dimer-reconstructed Si(100)-(2×1) surface with each dimer atom capped by one H, etch step (*Si)2SiF2 + HF(g) + H2O(g) → (*Si)SiF3 + *SiH + H2O(g) (HF breaking the Si-Si back bond, with H2O as the proton's relay; once the site has reacted with 1 HF), surface unit cell of 1.18 nm² by ωB97M-V//r²SCAN+rVV10 (remark: r2SCAN+rVV10 missed its lab check on barriers) -> intrinsic barrier from the adsorbed state 1.48 eV, energy of the transition state relative to the isolated reactants 0.68 eV, reverse barrier from the adsorbed products 2.14 eV
gaseous ZrMeCl2, name: dichloro(methyl)zirconium by ωB97M-V//ωB97X-D3(BJ) -> E(cation//cation) − E(cation//neutral) -0.34 eV